Simulation summary

PBEsol ΔSCF on r2SCAN+rVV10 geometries gives a C atom (in C5H9O2; bonded to 2 C and O) of reacted acetylacetone (enol) (turned into C5H9O2 (with H from the slab, on Si)) on α-cristobalite SiO₂(101) with surface Si-H at 4.9 per square nanometre (adsorption density 0.61 nm⁻²) (remark: not checked against measurements; other products may be lower) a shift in carbon 1s binding energy from that of carbon bonded to O and 2 C in gaseous acetylacetone at heavy-atom distances of 1.31, 1.38 and 1.49 Å of -1.42 eV. r2SCAN meta-GGA predicts that La replacing Zr complexed with an O vacancy defect in HfZrO₄ (space group Pc) (polar o-phase, (001) planes stacked Hf/Zr/Hf/Zr, q = -1, O site with 2 × d(Zr–O) of 2.04–2.16 Å and 1 × d(Hf–O) of 2.13 Å) (remark: such values missed their lab check) has an initial-state O 1s core-level shift ΔEB with respect to the perfect crystal for the atom at 2.4 Å from the defect centre of -0.33 eV, an initial-state O 1s core-level binding-energy shift relative to the perfect crystal (single atom 2.6 Å from the defect center, lower value of the 2 inequivalent sites at that distance) of -0.25 eV, an O 1s BE shift vs. defect-free bulk in the initial-state approximation (single atom 2.6 Å from the defect centre, higher-valued of 2 environments at this distance) of 0.09 eV, an initial-state O 1s core-level shift ΔEB with respect to the perfect crystal for the atom at 2.7 Å from the defect centre of -0.40 eV, an initial-state O 1s core-level binding-energy shift relative to the perfect crystal (single atom 2.9 Å from the defect center, lower value of the 2 inequivalent sites at that distance) of -0.34 eV and an O 1s BE shift vs. defect-free bulk in the initial-state approximation (single atom 2.9 Å from the defect centre, higher-valued of 2 environments at this distance) of 0.04 eV. HSE06 hybrid DFT predicts that Ti replacing Hf complexed with an O vacancy defect in orthorhombic HfO₂ (space group Pca2₁) (charge -2, spin 1, on the O site with 4 Hf at a mean 2.18 Å, about C1 symmetry, nucleus: O with 3 Hf at 2.02 to 2.15 Å, 3.5 Å from the atom with the most spin) (remark: the electron may be partly the host's own) has a ¹⁷O hyperfine coupling (Axx + Ayy + Azz)/3 of -2.97 MHz, a uniaxial hyperfine constant b of the oxygen-17 nucleus (A∥ = a + 2b) of -0.89 MHz, a nuclear quadrupole coupling constant of ¹⁷O of 1.67 MHz, an asymmetry parameter of the electric-field-gradient (EFG) tensor of 0.58, a N↑ − N↓ in the atom's Voronoi cell of 0.019 electrons and a s-projected spin magnetization within the atom's PAW sphere of 0.001 electrons. r2SCAN meta-GGA predicts that a Zn atom (bonded to 4 O at 1.92 to 2.07 Å) (the lower in coupling of 2 such) in amorphous ternary oxide containing gallium and zinc in a mole ratio of 1 to 5 (defect-free, melt-quenched sample 5) (remark: such values missed their lab check; a learned potential made the glass) has a ⁶⁷Zn quadrupole coupling constant (C_Q) of 17.0 MHz and an EFG tensor asymmetry of 0.25. r2SCAN+rVV10 predicts that a surface Cu atom (bonded to H and 9 Cu; 0.1 Å above the adsorbate-free surface's top heavy atom; one of 3 alike) beside the adsorbed product of the step Et* → CH2=CH2* + H* (earlier: Et is adsorbed alone) on Cu(111) (clean surface) (adsorption density 1.14 nm⁻²) (remark: the product may have lower forms) has a Cu–H bond length of 1.73 Å, a minimum Cu–Cu bond length of 2.49 Å and a d_max(Cu–Cu) of 2.56 Å. r2SCAN+rVV10//rev-vdW-DF2 predicts that CH3CH2I adsorbed on Mo(110) precovered with 5.3 I per nm² (1.12 nm² cell) (remark: the same calculation in rev-vdW-DF2 missed its lab check on clean surfaces) has an Ead (negative = bound) of -0.90 eV and a change in adsorption energy relative to the clean surface (positive = weaker binding) of 0.65 eV. RPBE on r2SCAN geometries gives vanadium replacing Ti in tetragonal TiAlN₂ (space group I4₁/amd) (alloy with an ordered atomic arrangement) (remark: not checked against measurements) a heat of solution of vanadium (references: bulk V and bulk Ti) of 1.16 eV. r2SCAN on r2SCAN+rVV10 geometries predicts that a surface Si atom (bonded to 3 N, and to N of the adsorbate; 0.2 Å below the adsorbate-free surface's top heavy atom) beside reacted SiH3(NMe2) (split into C2H8NSi (on N and Si) and H (on Si)) on beta-Si₃N₄ (0001) (clean surface) (adsorption density 0.67 nm⁻²) (remark: the surface is metastable, as it has a lower form; other products may be lower) has a net Bader charge of the silicon atom in the ground state of 3.02 e and a Bader charge on core-ionised Si, counting the hole's positive charge of 2.88 e. HSE06 hybrid DFT gives vanadium replacing Si complexed with interstitial H in 4H-SiC (space group P6₃mc) (4H polytype, charge -2, spin 1, on the quasi-cubic site of Si, about Cs symmetry, nucleus: Si with 4 C at 1.82 to 1.90 Å, 3.11 Å from the atom with the most spin, mean of 2 alike) (remark: the isotropic part lacks core polarization) a smallest-magnitude principal value of the ²⁹Si hyperfine tensor of -14.9 MHz, a ²⁹Si hyperfine parameter A2 (principal values ordered by magnitude) of -15.1 MHz and a largest-magnitude principal value of the ²⁹Si hyperfine tensor of -17.8 MHz. rev-vdW-DF2 gives an ordered monolayer of the phosphonic acid C12H27O3P (R-PO(OH)2 → RPO3H* + H*, R = dodecyl, H* on a surface anion) on bare monoclinic ZrO₂(001) substrate (remark: this kind of calculation missed its lab check; at one density or more, includes a rearrangement of the surface; at one density or more, protons moved, so the layer isn't quite the equation's product) a surface density that minimises the energy per molecule, of the two values 2.48 and 3.73 of 2.48 molecules/nm². HSE06 hybrid DFT predicts that Hf on Ga's site next to a vacancy of Ga in β-Ga2O3 (space group C2/m) (charge 0, spin 1, on the Ga site with 4 O at a mean 1.84 Å and the Ga site with 4 O at a mean 1.84 Å, about C2h symmetry, nucleus: Hf with 6 O at 2.06 Å, part of the defect, 3.68 Å from the atom with the most spin) (remark: the isotropic part lacks core polarization) has a ¹⁷⁷Hf HFC principal value Aii (lowest in magnitude) of -0.34 MHz, a ¹⁷⁷Hf HFC principal value Aii (second largest in magnitude) of -0.51 MHz and a ¹⁷⁷Hf A-tensor eigenvalue of largest magnitude of -0.54 MHz. PBE0-D3(BJ)/SMD//B3LYP-D4 predicts that the aqueous reaction of HF₂⁻ and NH₄⁺ with Si(OH)₂F-NHSiH₃ (a model cluster for Si3N4) that breaks the Si–N bond (with 3 extra water molecules treated explicitly, 1 mol L⁻¹ preassembled etchant, via an associative pathway) (remark: this method missed its lab check; ωB97M-V's Si-N barriers are far below those from measured etch rates) has a Gibbs free energy barrier at 25 °C (largest rise from the reactants or any preceding minimum) of 44.0 kJ mol⁻¹ and a log10 k (Eyring, per bond, k in s⁻¹, 25 °C, 1 M preassociated etchant) of 5.1. HSE06 on r2SCAN geometries predicts that an O atom (bonded to 3 Ga; 3.53 Å from the defect) at an O vacancy holding one H (charge +1; as H on metal; the missing O was bonded to 3 Ga; nearest metals Ga at 1.6 Å, Ga at 2.2 Å, Ga at 2.7 Å, Zn at 3.2 Å and Ga at 3.5 Å) in amorphous ternary oxide containing gallium and zinc in a mole ratio of 2 to 1 (remark: such values missed their lab check; a learned potential made the glass) has a ¹⁷O QCC (C_Q) of 4.09 MHz. LAK on r2SCAN geometries gives SiGe (F-43m) with Mn on 6.25% of the Ge sites (1.5×10²¹ cm⁻³) (ordered alloy, periodic array of neutral dopants, at the undoped r2SCAN lattice, no spin-orbit coupling) (remark: not checked against measurements; its carriers are neither clearly free nor bound; the valence band edge is ill-defined) a doping-induced valence-band-edge shift ΔEv for the lowest split component (majority spin) of -0.581 eV, a spectral weight of the lowest majority-spin VBM-derived level of 40 %, a change in energy with doping of the next-to-lowest level split from the top of the valence band, for majority spin of 0.857 eV and a host VBM character of the second-lowest VBM-derived majority-spin level of 55 %. r2SCAN meta-GGA predicts that Zn migration by the interstitial mechanism in zinc-blende AlAs (space group F-43m) (path: the lowest for long-range travel, charge 0) (remark: a rival form or path lies close; not checked against measurements) has a ΔVm (> 0 if the migration barrier rises under compression) of 3.1 Å³, a strain derivative of the migration barrier for biaxial strain in the (001) plane (tensile positive) of -15 meV/%, a (∂Em/∂ε)_min over orientations, uniaxial stress along [110], tension positive of -48 meV/% and a largest (most positive) strain coefficient of the migration energy among orientations, under uniaxial tension along [110] of 33 meV/%. rev-vdW-DF2 with HSE06 band edges gives Co replacing Al in tetragonal InAlP₂ (space group P4̄m2) (using elemental reference phases for the atomic chemical potentials) (remark: not checked against measurements) a formation energy with the Fermi level at midgap of 2.12 eV and a lowest-formation-energy charge state at midgap of -1 e. r2SCAN+rVV10 with HSE06 band edges predicts that Se replacing Sb in tetragonal Al₂SbAs (space group P4̄m2) (ordered structure, atoms exchanged with the bulk elements) (remark: not checked against measurements) has a formation energy with the Fermi level at midgap of -1.07 eV and a lowest-formation-energy charge state at midgap of 1 e. r2SCAN meta-GGA predicts that an In atom (bonded to 6 O at 2.09 to 2.27 Å) in amorphous In-Ga-Zn oxide (In:Ga:Zn = 1:2:1) (defect-free, quenched sample 8) (remark: such values missed their lab check, which had only other elements; a learned potential made the glass) has a nuclear quadrupole interaction constant C_Q(¹¹⁵In) of 142 MHz and an EFG tensor asymmetry of 0.74. Experimentally, Al2O3 (phase not stated) has a defect level above the valence band of 0.7 eV (for Mg, acceptor on Al site, hole release energy). Experimentally, Al2O3 (sapphire, R-3c) has a defect level above the valence band of 0.7 eV (single crystal, for Mg, 220 to 300 K, acceptor, thermal energy to free trapped hole, compensated crystals after UV excitation, thermal recombination kinetics). HSE06 hybrid DFT predicts that Mg on Al's site in theta-Al2O3 (space group C2/m) (on the Al site with 6 O neighbours at a mean 1.93 Å, net spin 1 μB at charge 0 and 0 μB at charge -1) has a (−/0) acceptor level above the valence band of 0.58 eV and a (−/0) acceptor level below the conduction band of 6.00 eV. ωB97M-V/SMD//B3LYP-D4 with 12 explicit outer waters gives ligand substitution in aqueous medium ([WO(OH)₃(H₂O)₂] + C₄H₆O₆ ⇄ [WO(C₄H₄O₆)(OH)(H₂O)] + 3 H₂O) (ligand, in any protonation state: L-tartrate) (remark: not checked against measurements, and ωB97M-V/SMD's mean absolute error on binding constants is 2.5 log units) a logarithm of the equilibrium constant (log_10 K) at 25 °C of 3.5 and a ΔG° of reaction at 25 °C of -20.0 kJ mol⁻¹. LAK ΔSCF on r2SCAN geometries gives an O atom (neighbours Ga at 1.84 Å (which has 4 O), In at 2.02 Å (6 O), In at 2.10 Å (6 O); 2.98 Å from the defect) at an O vacancy (charge 0; the missing O was bonded to 2 Ga and 1 Zn; nearest metals Ga at 1.5 Å, Ga at 1.7 Å, Zn at 2.1 Å, Ga at 3.2 Å and In at 3.5 Å) in amorphous 10:1:1 indium-gallium-zinc oxide (remark: not checked against measurements; a learned potential made the glass; it may ionize in a larger cell) an O 1s core-level shift (CLS) from the mean O binding energy in the pristine film of -0.37 eV. r2SCAN+rVV10 gives BCl3 adsorbed on fluorinated rutile GeO2(110), with 5.6 terminal F and 5.6 bridging F per nm² (coverage 0.93 per nm², intact) (remark: at best metastable, as a reacted form is lower in r2SCAN+rVV10) a substrate deformation energy E_def,sub of 0.00 eV, an E_def(adsorbate) of 0.00 eV, an interaction energy (E_int) of the distorted fragments, adsorbate and surface of -0.37 eV, a non-local van der Waals contribution to the adsorption energy of -0.26 eV, a ΔZPVE upon adsorption of 0.01 eV and a top harmonic vibrational wavenumber of the adsorbate of 957 cm⁻¹. r2SCAN meta-GGA predicts that Zr replacing Al in cubic AuAl₂ (space group Fm3̄m) has a net Bader charge of zirconium of 1.68 e, a magnetic moment on the Zr atom of 0 μ_B, a trace of the relaxation volume tensor of 10.4 Å³, a closest Zr-Au contact of 2.69 Å and a closest Zr-Al contact of 3.06 Å. r2SCAN meta-GGA gives a Zn atom (bonded to 5 O; to 4 O without the defect; 2.42 Å from the defect) at interstitial H (charge -1; as a hydroxyl; nearest metals Zn at 2.4 Å, Zn at 2.4 Å, Zn at 2.4 Å, Ga at 2.6 Å and In at 2.7 Å) in amorphous 5:1:6 indium-gallium-zinc oxide (remark: such values missed their lab check; a learned potential made the glass; it may ionize in a larger cell; metals trap two of the electrons, and in HSE06 such forms are almost never as stable as charge +1; includes a lasting rearrangement of the glass) a ⁶⁷Zn quadrupole coupling constant (C_Q) of 12.9 MHz and an EFG tensor asymmetry of 0.44. HSE06 hybrid DFT predicts that wurtzite Zn₀.₆₇Mg₀.₃₃O:Si with 2.08% cation-site substitution and 2.08% of cation sites vacant for charge compensation (single-domain, fully relaxed Zn₃₀Mg₁₆SiO₄₈ supercell, one special quasi-random structure) (remark: not checked against measurements) has a piezoelectric constant e33 of 1.35 C/m², a piezoelectric constant e31 of -0.56 C/m², a piezoelectric constant e15 of -0.40 C/m² and an e31,f of -1.23 C/m². LC-ωPBE-D3(BJ)/SMD//B3LYP-D4 with no outer waters and a literature proton hydration energy gives the aqueous [TiF(H₂O)₅]³⁺/²⁺ couple (remark: the same calculation in ωB97M-V/SMD missed its lab check; the method's mean absolute error on like measurements is 0.44 V) a standard reduction potential vs. SHE of 1.97 V. rev-vdW-DF2 gives the band of the Al-O stretch of O bonded to Al, Ga and In (mixed with the In-O stretch of O bonded to Al, Ga and In; the lower in wavenumber of 2 such; one mode per cell) at the reacting site after the step O-H* + O-AlMe2* → (O)2AlMe* + CH4 (earlier: AlMe3 monomer binds at O-H and loses Me as CH4) on a-InGaZnO₄ terminated by OH at an areal density of 6.9 nm⁻² (in-plane cell area of 1.2 nm²) (remark: not checked against measurements; one small patch, and a learned potential made the glass; the product may have lower forms) an IIR per cell (E ⊥ surface) of 0.1 km/mol. DFT (PBEsol) gives an isolated Pt adatom on Pt(111) carrying one I atom per four surface atoms (remark: not checked against measurements; a lower route may have been missed; the adatom is metastable, as it's lower once it enters or rearranges the surface; it may sink or react before it hops; the added element's arrangement is assumed) an activation energy for adatom hopping along the easiest direction of 0.695 eV. LAK + defect scattering theory predicts that interstitial H complexed with a Ta vacancy defect in hexagonal TaSi₂ (space group P6₂22) (remark: not checked against measurements) has an orientationally averaged specific residual resistivity (dilute limit) of 63.2 μΩ cm per at.%. rev-vdW-DF2 gives CH₃O on the (211) surface of iridium precovered with 9.1 CO species per nm² (in-plane cell area 1.09 nm²) a shortest O–Ir bond length between adsorbate and surface of 2.09 Å, a max. C-H bond length (adsorbate) of 1.10 Å and a C–O bond distance in the adsorbate of 1.44 Å. r2SCAN meta-GGA gives an O atom (bonded to 2 Ga and 1 Zn; 2.88 Å from the defect) at an O vacancy with one H 2.5 Å away (charge +1; as H on metal; the missing O was bonded to 3 Ga; the metals nearest to the vacant site are Ga at 1.8 Å, Ga at 2.2 Å, Ga at 2.3 Å, Zn at 2.8 Å and Ga at 3.1 Å) in amorphous 1:4:1 indium-gallium-zinc oxide (remark: not checked against measurements; a learned potential made the glass; without the cell's charged background, about 0.2 eV higher per unit of positive charge; with the core hole its sign may differ) an O 1s binding energy shift in the initial-state approximation, relative to the O mean in the pristine film of -0.04 eV and an initial-state O 1s core-level shift (CLS) from the same atom's binding energy in the pristine structure of -0.13 eV. optB86b-vdW on r2SCAN geometries predicts that Ga migration by the vacancy mechanism in ZrB2 (space group P6/mmm) (on Zr's site, paired with a vacancy of Zr, rich limits set by the pure elements or spontaneous vacancies, ignoring other compounds) (remark: the same calculation in r2SCAN missed its lab check; may not be converged with the cell's size; diffusion in real samples may be far faster) has a Zr-rich activation energy for diffusion via equilibrium vacancies of 9.68 eV and a B-rich activation energy for diffusion via equilibrium vacancies of 6.53 eV.